Simulation summary

PBEsol gives the (001) surface of CoWP [Pnma] (t_film = 6.7 Å) a density of states within about 0.2 eV of the Fermi level of 0.703 states/eV per atom.